Calculated properties

compound & space group & system & functional & longest center-to-vertex distance in the O coordination polyhedron [angstrom] & relative volume variation [%] \\
\hline
C4H6O2S2 & P-1, triclinic & under 1.5 GPa pressure & HSE06+D3 & 1.231 & -9.651 \\